compound & symmetry & case & method & remark & result \\
\hline
amorphous In-Ga-Zn oxide (In:Ga:Zn = 1:3:6) & - & In atom (bonded to 5 O; 3.01 Å from the defect) at an O vacancy holding one H (charge +1; as H on metal; the missing O was bonded to 3 In and 1 Zn; nearest metals In at 2.2 Å, In at 2.5 Å, Zn at 2.5 Å, In at 2.5 Å and In at 3.0 Å) & HSE06 on r²SCAN geometries & such values missed their lab check, which had only other elements; a learned potential made the glass & ¹¹⁵In C_Q -196 MHz \\
InP & F-43m & ordered alloy with As on 1 of 8 P sites, neutral In8P7As cell of symmetry F-43m, in tension along [111], other stresses relaxed & r2SCAN & - & true stress at 1% elongation 1.09 GPa; true stress at 2.5% elongation 2.72 GPa; true stress at 5% elongation 5.32 GPa; true stress at 7.5% elongation 7.70 GPa; true stress at 10% elongation 9.71 GPa; true stress at 12.5% elongation 11.2 GPa \\
bixbyite In2O3 & Ia-3 & Ag on In's site, on the In site with 6 O neighbours at a mean 2.18 Å, net spin 1 μB at charge +1 and 0 μB at charge 0, in a metastable form at charge 0 & r2SCAN & this method missed its lab check & ε(+/0) − E$_v$ 0.74 eV; E$_c$ − ε(+/0) 0.93 eV \\
gas-phase formation of Ni(PH$_2$)Cl and HCl from NiCl$_2$ and PH$_3$ by protonolysis & - & - & PBE0-D3(BJ)//ωB97X-D3(BJ) & the same calculation in ωB97M-V missed its lab check on activation energies; the saddle lies below the separated products & enthalpy of activation at 298 K (triplet pathway, from separated reactants) 56.3 kJ mol⁻¹ \\
ruthenium monosilicide & Pm$\bar{3}$m & substitutional Be on the Si site & optB86b-vdW on r²SCAN geometries & not checked against measurements; may not be converged with the cell's size & dissolution energy of Be with elemental bulk Be and Si as reference states -0.36 eV \\
(0001) surface of GaN, three quarters of its topmost gallium atoms capped by NH$_2$ and the remainder by NH$_3$, following adsorption of 7.6 HCl per square nanometer & - & removal of one surface atom as NH3(g), 1.05 nm² cell & rev-vdW-DF2//r²SCAN+rVV10 & not checked against measurements; a rebuilt layer, which a real surface needn't reach; an upper bound; the polar slab has an unscreened field & minimum removal energy over the sites sampled, any ligands coming from the surface 1.02 eV \\
N-vacancy defect near the interface between Al$_2$O$_3$ and Al$_{0.25}$Ga$_{0.75}$N(0001) & - & 6.1 Å into the Al0.25Ga0.75N from interface 2, the N face, (000-1), of Al0.25Ga0.75N against Al2O3, at a site bonded to 4 Ga & TASK & one site in one model; not converged with the cell's size; the same calculation in HSE06 missed its lab check & +3/+1 trap level above the Al$_{0.25}$Ga$_{0.75}$N valence band edge 0.44 eV \\
decomposition of surface-bound RuO$_4$ to surface-bound RuO$_3$ and O on Ru(10$\bar{1}$5) with 8.9 coadsorbed CO per nm² & - & 1.35 nm² cell & harmonic transition-state theory on optB88-vdW//rev-vdW-DF2 & the same calculation in rev-vdW-DF2 missed its lab check on clean surfaces' barriers; the barrier may be too high, as the path starts above the reactants' lowest state; the layer rearranges into a higher form than its reference, and a lower one may exist; the search may have missed a lower arrangement of the layer; the saddle is mainly another motion than the bond's breaking; may be too fast, as any rise to the separated fragments isn't counted & log10 of the reactive uptake coefficient at 300 °C, excluding site blocking by the layer 0.0 \\
Si$_2$Cl$_6$* → 2 SiCl$_3$* at the Si-terminated CoSi$_2$(111) surface covered beforehand by 3.6 CO per square nanometre & - & 1.12 nm² cell & optB88-vdW//rev-vdW-DF2 & the same calculation in rev-vdW-DF2 missed its lab check on clean surfaces' barriers; only an estimate, as no saddle converged & reaction barrier measured from the adsorbed reactant 0.99 eV; E$_{TS}$ relative to the gas-phase reactant 0.16 eV \\
H elimination from adsorbed cyclo[CH$_2$CH$_2$CH$_2$CH$_2$CHCH] to cyclo[CH$_2$CH$_2$CH$_2$CHCHCH]* and H* on the tetragonal MoSi$_2$(110) surface terminated by both Mo and Si & - & - & harmonic transition-state theory on rev-vdW-DF2 & this method missed its lab check on barriers & log10 k$_{fwd}$ (s⁻¹) at 200 °C 6.6; log10 k$_{fwd}$ (s⁻¹) at 300 °C 7.8; log10 k$_{fwd}$ (s⁻¹) at 400 °C 8.6; lg(k$_{rev}$/s⁻¹) at 300 °C, site-normalised, unit coverages 8.8; base-10 logarithm of the reactive sticking coefficient at 300 °C 0.0 \\
Si(100)-(2×1), with one Cl on each dimer atom & - & O atom (in C4H11O3P; bonded to P, and to Si of the surface) of reacted BuPO3H2 (bonded to the surface, from which Cl came loose), coverage 0.42 per nm² & r²SCAN on r²SCAN+rVV10 geometries & other products may be lower & atoms-in-molecules (AIM) charge on O in the ground state -1.61 e; Bader charge of O with the core hole (hole charge included) -0.94 e; ΔN$_{Bader}$ of the adsorbate (core-hole state minus ground state, overestimates charge transfer) 0.20 \\
O vacancy plus H close to the interface between orthorhombic-phase Hf$_{0.5}$Zr$_{0.5}$O$_2$(100) and amorphous SiO$_2$ & - & 5.9 Å into the orthorhombic Hf0.5Zr0.5O2 from interface 1 & HSE06 & one site in one model; not checked against measurements & reaction energy for defect passivation by H$_2$ molecules (negative for exothermic), Fermi level at gap centre of orthorhombic-phase Hf$_{0.5}$Zr$_{0.5}$O$_2$ -0.54 eV \\
aluminum nitride & F$\bar{4}$3m & in tension along [100], other stresses relaxed & HSE06 on r²SCAN geometries & past the first instability in r2SCAN; on a coarse k-mesh that may miss the band edges & band-gap energy at the highest point of the r2SCAN stress–strain curve 0.00 eV \\
a-In-Ga-O (cation ratio In:Ga = 2:1) & - & In atom (neighbours O at 2.03, 2.04, 2.08, 2.25 and 2.27 Å; nearest metal In at 3.14 Å; 2.27 Å from the defect) at an O vacancy (charge +2; the missing O was bonded to 4 In; nearest metals In at 2.3 Å, In at 2.3 Å, In at 2.5 Å, In at 2.7 Å and Ga at 3.8 Å) & r2SCAN & such values missed their lab check, which had only other elements; a learned potential made the glass & ¹¹⁵In C_Q -339 MHz; EFG tensor asymmetry 0.39 \\
alpha-aluminum oxide & R$\bar{3}$c & substitutional Be on the Al site, charge 0, spin 1/2, about C1 symmetry, nucleus: Al with 6 O at 1.85 to 1.97 Å, 3.35 Å from the atom with the most spin & DD-PBE0 on HSE06 geometries & the isotropic part lacks core polarization & isotropic hyperfine parameter a for ²⁷Al -4.18 MHz; ²⁷Al dipolar hyperfine coupling b (A$_∥$ = a$_{iso}$ + 2b) 0.46 MHz \\
aqueous H$_2$O$_2$/HF oxidation of the edge SiHF-Si bond on an H-terminated Si10 cage representing Si(100) & - & 3 further explicit waters, etchant at 1 mol/L, its parts already together, multistep oxidation & r²SCAN-D4/SMD//B3LYP-D4 & this method missed its lab check; the change with temperature is unreliable & log10 of the per-bond transition state theory rate in s⁻¹ at 80 °C with 1 M preformed etchant complex 4.7 \\
zinc-blende boron phosphide & - & substitutional F on the P site, charge -1, 1 unpaired electron, F relaxed off the site & r2SCAN & - & d(F–B) for the nearest B atom among the neighbours of F and of its original site 1.41 angstrom; F–B bond-stretching force constant (closest B atom among the neighbours of F and of its original site) 19.8 eV/Å²; interatomic distance from F to each of its 2nd to 4th nearest B among the neighbours of F and of its original site 2.51 angstrom; longitudinal spring constant between fluorine and its 2nd through 4th nearest boron atoms among the neighbors of its relaxed and initial positions 1.1 eV/Å² \\
fivefold-coordinated site on FeF$_3$(01$\bar{1}$2) & - & reaction FeCl* + F* + SiCl4(g) → FeCl2* + SiFCl3(g) at a top Fe atom (originally bonded to 5 F), 1.33 nm² cell & RPBE//r²SCAN+rVV10 & not checked against measurements; a state may be metastable & ligand-uptake reaction energy 0.14 eV \\
gaseous WF2Cl4 & - & name: tetrachlorodifluorotungsten & binary-encounter-Bethe (BEB) theory on G0W0 levels//ωB97X-D3(BJ) & not checked against measurements & electron-impact TICS at 100 eV 19.3 Å²; electron-impact TICS at 200 eV 15.6 Å²; electron-impact TICS at 500 eV 9.31 Å²; electron-impact TICS at 1000 eV 5.68 Å² \\
surface step SiHOC(CH$_3$)(CHC(CH$_3$)(O))* → SiOC(CH$_3$)(CHC(CH$_3$)(O))* + H* on the Rh(100) surface & - & - & harmonic transition-state theory on rev-vdW-DF2 & this method missed its lab check on barriers; the path may rise further; only an estimate, as no saddle converged & log10 k$_{fwd}$ (s⁻¹) at 200 °C 7.3; log10 k$_{fwd}$ (s⁻¹) at 300 °C 8.4; log10 k$_{fwd}$ (s⁻¹) at 400 °C 9.2; lg(k$_{rev}$/s⁻¹) at 300 °C, site-normalised, unit coverages 4.6 \\
Si0.5Ge0.5(100), with OH on each dimer's Si and H on its Ge, on alternate sides of the row & - & band of the Ge-H stretch of GeH bonded to Ge and two Si (one mode per cell) at the reacting site after the step O-H* + MoO2Cl2 → O-MoO2Cl* + HCl, 1.2 nm² cell & rev-vdW-DF2 & not checked against measurements; one random arrangement of the alloy; the product may have lower forms & IR intensity per cell with the field normal to the surface 16 km/mol \\
amorphous indium gallium zinc oxide with an atomic ratio of In:Ga:Zn = 2:1:2 & - & In atom (bonded to 6 O; 2.50 Å from the defect) at interstitial H (charge +1; as a hydroxyl; nearest metals In at 2.5 Å, In at 2.5 Å, In at 2.7 Å, Zn at 3.0 Å and In at 3.3 Å) & r2SCAN & not checked against measurements; a learned potential made the glass; without the cell's charged background, about 0.2 eV higher per unit of positive charge; with the core hole its sign may differ & initial-state In 1s binding energy relative to the average for indium in the defect-free film 0.00 eV; initial-state In 1s core-level binding energy shift relative to the same atom in the defect-free structure 0.27 eV \\
β-Si3N4(0001) with 6.0 NH2 and 6.0 NH per nm² & - & etch step (*N)2(*NH)SnF + HCl(g) → (*N)2SnClF···*NH2 (HCl adding across the Sn-N back bond (to *NH); Sn in place of the reacting Si atom), 1.50 nm² cell & HSE06-D3(BJ)//r²SCAN+rVV10 & - & computed initial thin-slab band gap including surface states 4.30 eV; position of the slab's highest filled level prior to reaction, with the vacuum level set to zero -5.15 eV; lowest unoccupied level of the slab relative to the vacuum level before reaction -0.85 eV; computed electronic band gap of the thin slab model at the end of the step, including surface states, with any evolved gas removed 4.10 eV; E$_{HOMO}$ of the reacted slab (E$_{vac}$ = 0, any gas product removed) -5.53 eV; vacuum-referenced energy of the slab's lowest unoccupied state after reaction and desorption of any volatile product -1.44 eV \\
bond cleavage in Ta(NH)I$_3$* yielding TaNI$_3$* + H* on ε-TaN(10$\bar{1}$1) terminated by N atoms & - & - & harmonic transition-state theory on RPBE//rev-vdW-DF2 & further bonds break past the saddle & lg(k$_{rev}$/s⁻¹) at 300 °C, site-normalised, unit coverages -11.9 \\